First-principles data

1. Gd-doped tetragonal (P42/nmc) ZrO$_2$ with Gd on 6.25% of cation sites and compensating vacancies on 1.56% of O sites, clamped to the polar phase's (111) plane at -3% biaxial strain, in its own lowest orientation, one quasi-random Zr30Gd2O63 cell: LDA (remark: the same calculation in r2SCAN+rVV10 missed its lab check; the tetragonal cell is distorted, and is tetragonal only on average) energy relative to the antipolar Pbca film -54.3 meV per formula unit